SrCaAu2As2 (P-62m) by r²SCAN+rVV10 => bulk modulus B0 71 GPa
Hf2Ni6Ga5 (#200) by r²SCAN => bulk modulus B0 171 GPa
Hf6WSb2 (P-62m) by r²SCAN => bulk modulus B0 124 GPa
Rh2RuO6 (#136) by r²SCAN => bulk modulus B0 266 GPa